Calculated properties

Calculations on In3GaSe3S (space group P3m1) (-1.5% biaxial strain in the (0001) plane) with PBE+D3(BJ) yield a volume per atom of 26.9 Å³ per atom.